Calculated properties

With r2SCAN+rVV10, we obtain for SiMeCl3 adsorbed on hydroxylated monoclinic HfO2(-111), with 2.3 terminal OH and 2.3 bridging OH per nm² (coverage 0.76 per nm², reacted: split into SiCH3Cl2 (on Hf and O) and Cl (on Hf), 1 Si-Cl bond opened) (remark: not checked against measurements; other products may be lower) a reactive adsorption energy from the gas (negative if exothermic) of -2.51 eV.
With r2SCAN+rVV10, we obtain for a free-standing (110) film of 8 cation layers cut from polar orthorhombic (Pca21) ZrO2 (polar axis c, with 3 × (O replaced by 2 F) on each face per 37 Å² cell) (remark: not checked against measurements; it may have no barrier to the lower form; only metastable) a mean bond length of F bound to 1 cation (at the face with the lower vacuum level) of 1.88 Å, a mean Bader charge of F bound to 1 cation (at the face with the lower vacuum level) of -0.65 e, a mean bond length of F bound to 2 cations (at the face with the lower vacuum level) of 2.16 Å, a mean Bader charge of F bound to 2 cations (at the face with the lower vacuum level) of -0.75 e, a mean bond length of F bound to 3 cations (at the face with the lower vacuum level) of 2.23 Å and a mean Bader charge of F bound to 3 cations (at the face with the lower vacuum level) of -0.77 e.
Calculations on the elementary step SiH2CH3* + * → CH3* + SiH2* on Mo(110) with rev-vdW-DF2 yield a C-Si distance in the transition state (breaking bond) of 2.35 Å, a magnitude of the transition state's imaginary frequency (rigid slab) of 205 cm-1, a net Bader charge on the adsorbate in the transition state of -0.64 e and a zero-point correction to the forward barrier of -0.03 eV.
With ωB97M(2)//PBE0-D3(BJ), we obtain for the gas-phase reaction Co(CO)2(NO)(PH3) → Co(CO)(NO)(PH3) + CO (remark: this method missed its lab check; the functionals disagree widely; far from the other functionals) a bond dissociation enthalpy at 298 K of 272.5 kJ/mol.
Calculations on an O vacancy with added N near the interface of amorphous SiO2 on amorphous InGaZnO4 (model 2) (6.6 Å into the amorphous InGaZnO4 from interface 1) with HISS (remark: one site in one model; a nearby site is lower; a lower state of another sort isn't counted; a lower structure may be missing; includes a wider rearrangement of the stack; an unsure charge correction; not checked against measurements) yield a binding energy (positive if bound) relative to a free N atom (Fermi level at the VBM of amorphous InGaZnO4) of 8.79 eV and a binding energy (positive if bound) relative to a free N atom (Fermi level at mid-gap of amorphous InGaZnO4) of 5.24 eV.
Calculations on an adatom of O on free-standing monolayer SnS (puckered) with dielectric-dependent range-separated hybrid r2SCAN (remark: an unsure charge correction; such values missed their lab check) yield a transition level above valence band (+2/0) of 0.50 eV, a transition level below conduction band (+2/0) of 2.58 eV, a transition level relative to the vacuum level (+2/0) of -5.17 eV, a transition level above valence band (0/-2) of 2.01 eV, a transition level below conduction band (0/-2) of 1.07 eV and a transition level relative to the vacuum level (0/-2) of -3.66 eV.
With scalar-relativistic r2SCAN, we obtain for an isolated pair of neutral B and Ar atoms (lowest electronic state found) a highest occupied orbital energy (2.2 Å apart) of -4.04 eV, a highest occupied orbital energy (2.4 Å apart) of -4.19 eV, a highest occupied orbital energy (2.6 Å apart) of -4.32 eV, a highest occupied orbital energy (2.8 Å apart) of -4.41 eV and a highest occupied orbital energy (3 Å apart) of -4.48 eV.
With r2SCAN+rVV10, we obtain for Al/Ta co-doped tetragonal HfO2 (P42/nmc) with 6.25% Al and 6.25% Ta on the cation sites (polar-phase (001) in-plane lattice, ε_∥ = 0%, this phase in its lowest-energy epitaxial orientation, single quasirandom Hf28Al2Ta2O64 supercell) (remark: this method missed its lab check; the tetragonal cell is distorted, and is tetragonal only on average) a mean static permittivity (at fixed strain) of 24.5, a static permittivity normal to the film (at fixed strain, with its fourfold axis in the film's plane) of 30.6, a lowest principal static permittivity (at fixed strain) of 16.1, a middle principal static permittivity (at fixed strain) of 26.7 and a highest principal static permittivity (at fixed strain) of 30.7.
Calculations on a Zn atom (bonded to 5 O; 2.51 Å from the defect) at interstitial H (charge +1; as a hydroxyl; nearest metals Zn at 2.2 Å, Zn at 2.4 Å, Zn at 2.5 Å, In at 2.6 Å and In at 2.7 Å) in amorphous In-Zn oxide (In:Zn = 1:1) with HSE06 on r2SCAN geometries (remark: such values missed their lab check; a learned potential made the glass; includes a lasting rearrangement of the glass) yield a quadrupole coupling C_Q of ⁶⁷Zn of 12.1 MHz.
Calculations on amorphous Ta2N with one Ta atom replaced by Ir (site average) with r²SCAN (remark: not checked against measurements; a learned potential made the glass; some hops don't start from their lowest state; some hops differ from the host atom's; only 2 sites gave a value; sites were chosen for an easy hop of the host's atom) yield a binding energy to a neighbouring Ta vacancy (positive if they attract) of 0.45 eV.
With HSE06 on r2SCAN geometries, we obtain for an O atom (bonded to 4 In; 3.28 Å from the defect) at interstitial H (charge -1; as H on metal; nearest metals In at 1.9 Å, In at 1.9 Å, In at 3.0 Å, In at 3.1 Å and In at 3.4 Å) in indium zinc oxide (amorphous, 2 In per 1 Zn) (remark: such values missed their lab check; a learned potential made the glass; the structure isn't a minimum in HSE06; usually not the lowest form at this charge) a quadrupole coupling C_Q of ¹⁷O of 2.75 MHz.
With HSE, we obtain for a Zn substitutional on Ga (Zn_Ga) in wurtzite GaN (No. 186) (charge 0, spin 1/2, about Cs symmetry, nucleus: Ga with 4 N at 1.92 to 1.96 Å, 3.28 Å from the atom with the most spin) a quadrupole coupling eQVzz/h of ⁶⁹Ga of -7.44 MHz, a field-gradient asymmetry η of 0.00, a net spin on the atom (in its Voronoi cell) of -0.001 electrons, a net s spin on the atom (in its PAW sphere) of -0.001 electrons, a net p spin on the atom (in its PAW sphere) of 0.001 electrons and a net d spin on the atom (in its PAW sphere) of 0.001 electrons.
Calculations on the gas-phase dissociative electron attachment e⁻ + MeNO2 → NO2 + CH3⁻ (parent molecule: nitromethane) with B2GP-PLYP-D3(BJ)//ωB97X-D3(BJ) (remark: not checked against measurements) yield a thermochemical threshold energy at 0 K of 2.47 eV.
Calculations on the gas-phase dissociative electron attachment e⁻ + GeMeBr2 → GeMeBr⁻ + Br with r2SCAN-D4//ωB97X-D3(BJ) (remark: not checked against measurements) yield a thermochemical threshold energy at 0 K of 1.08 eV.
With PBEsol ΔSCF on HSE06 geometries, we obtain for a Si atom (bonded to 2 O at 1.63 to 1.64 Å, 1 Ge at 2.32 Å and 1 Si at 2.34 Å; 0.8 Å into the Si0.25Ge0.75 from the interface) in a stack of SiO2 on strain-free, (001)-oriented Si0.25Ge0.75 (remark: atoms' shifts narrowly missed their lab check; one small model of the interface; the alloy is an ordered stand-in; the frozen core made Si's shifts 12% too large in test molecules) a core-level Si 2p binding-energy shift (relative to the mean line inside the Si0.25Ge0.75) of 1.27 eV, an initial-state part of the Si 2p shift (relative to the mean line inside the Si0.25Ge0.75) of 0.49 eV and a final-state (screening) part of the Si 2p shift (relative to the mean line inside the Si0.25Ge0.75) of 0.78 eV.
With LAK on r2SCAN geometries, we obtain for a Ga atom (bonded to 4 O; 3.09 Å from the defect) at an O vacancy holding two H (charge 0; as two H on metals; the missing O was bonded to 2 In and 2 Zn; nearest metals Zn at 2.1 Å, In at 2.2 Å, Zn at 2.6 Å, In at 3.2 Å and Ga at 3.4 Å) in InGaZnO4 (amorphous, low density, 5.24 g/cm³) (remark: such values missed their lab check; a learned potential made the glass; includes a lasting rearrangement of the glass) a quadrupole coupling C_Q of ⁷¹Ga of 14.9 MHz.
Calculations on near-interfacial V_O defect with one S atom added, a-Al2O3 on a-InGaZnO4 (in the amorphous InGaZnO4, 0.7 Å away from interface 2) with TASK (remark: one site in one model; a metastable level in HSE06; the glass itself may hold the carrier; the same calculation in HSE06 missed its lab check) yield a transition level above valence band of amorphous InGaZnO4 (+1/0) of 0.15 eV.
With r2SCAN+rVV10, we obtain for the reaction Si-N + H2O → Si-OH + H-N of one molecule with one Si-N bond in a-SiBCN containing 8 at.% H (Si28B24N54C8H10 cell) (at one 1.86 Å bond picked for a low transition state, with the attacked Si bonded to 3 N and 1 C, and the leaving N to 3 Si at angles of 107° and 119° to the bond, in the product) (remark: the glass is a bond-switching model) a Bader charge of the attacked Si of 3.02 e, a Bader charge of the leaving N of -1.93 e, a Bader charge of the molecule's O of -1.50 e and a Bader charge of the transferred H of 0.43 e.
With PBEsol on r2SCAN geometries, we obtain for a neutral missing Ta atom (v_Ta) in Ta2N (No. 162) (remark: not checked against measurements) a formation energy (against bulk Ta) of 2.77 eV.
With BEEF-vdW on rev-vdW-DF2 geometries, we obtain for an ordered monolayer of the thiol C6H6S (R-SH → RS* + ½ H2, R = phenyl) on bare Cu(100) substrate (coverage 5.26 molecules nm⁻², 2 per surface cell) (remark: not checked against measurements) a work function of the uncoated surface of 4.74 eV.
Calculations on the reaction O-[C3H9Si]* + Mo(NtBu)2(NMe2)2 → O-Mo(NtBu)2(NMe2)* + [C3H9Si]NMe2 (Mo(NtBu)2(NMe2)2 = bis(tert-butylimido)bis(dimethylamido)molybdenum) at a full inhibitor layer of (dimethylamino)trimethylsilane (bound by SiMe3(NMe2) + H* → SiC3H9* + C2H7N; 2.8 per nm²) on a-SiO2 slab with 4.1 surface OH per nm² (cell footprint 1.45 nm², gas pressure set to 10 Pa) with transition-state theory on r2SCAN+rVV10 (remark: not checked against measurements; from a constrained structure, not a true saddle; one patch of a glass that a learned potential made; the slab has a lower form; with estimated vibrations) yield a log10 of the net rate per site in s⁻¹, ignoring competing reactions (150 °C) of -30.5, a log10 of the net rate per site in s⁻¹, ignoring competing reactions (250 °C) of -26.2 and a log10 of the net rate per site in s⁻¹, ignoring competing reactions (350 °C) of -23.3.
Calculations on Sn-substituted perovskite BaTiO3 (2 Sn on Ti sites per 8 formula units) (one quasi-random cell, stress-free, space group Cm, pseudocubic axes a ≤ b ≤ c, single domain at 0 K and fixed strain) with r2SCAN+rVV10 with PBEsol's Born charges and ε∞ (remark: this method missed its lab check; the cell is polar, so this may be a frozen ferroelectric's response) yield a permittivity between fields of ±1 MV/cm (along b) of 41.3, a polarization induced by 1 MV/cm (along b, in the stiffer sense) of 3.01 μC/cm², an energy density stored at 1 MV/cm (along b, in the stiffer sense) of 1.46 J/cm³, a polarization induced by 1 MV/cm (along b, in the softer sense) of 4.13 μC/cm² and an energy density stored at 1 MV/cm (along b, in the softer sense) of 2.24 J/cm³.
Calculations on an In atom (bonded to 5 O; 2.47 Å from the defect) at an O vacancy holding two H (charge +2; as one H on metal and a hydroxyl; the missing O was bonded to 2 In and 2 Zn; nearest metals In at 2.0 Å, Zn at 2.2 Å, In at 2.4 Å, Zn at 2.7 Å and Zn at 3.1 Å) in amorphous In-Ga-Zn oxide (In:Ga:Zn = 3:1:1) with r²SCAN (remark: such values missed their lab check, which had only other elements; a learned potential made the glass) yield a quadrupole coupling C_Q of ¹¹⁵In of -117 MHz and a field-gradient asymmetry η of 0.14.
With harmonic transition-state theory on optB88-vdW//rev-vdW-DF2, we obtain for scission of surface-bound CCC into surface-bound C2 and a carbon adatom on the Si termination of TaSi2(10-12) (remark: the same calculation in rev-vdW-DF2 missed its lab check on barriers; the surface itself rearranges) a log10 of the forward rate constant in s⁻¹ (200 °C) of -6.6, a log10 of the forward rate constant in s⁻¹ (300 °C) of -3.2, a log10 of the forward rate constant in s⁻¹ (400 °C) of -0.7 and a log10 of the backward rate constant in s⁻¹ (300 °C, per site at unit coverages) of 4.0.